{"compound": "orthorhombic Sn2PbMg2Se2Te3", "space_group": "Immm", "method": "r2SCAN", "remark": "doubtful: the cell and its end members may not have kept one structure", "energy of mixing from Pb3Mg2Se2Te3 and Sn3Mg2Se2Te3 in the Immm structure [meV/atom]": 1.868}